We ran OFR2 on 2H-S2V (remark: doubtful: it includes the strain energy of another functional's geometry) and found that its E − E_1T is -28.65 meV per atom.
We ran PET-OMat-S (machine-learned potential) on S2Ti (P63/mmc) (remark: doubtful: it includes the strain energy of another functional's geometry) and found that its E − E_1T is 140.2 meV per atom.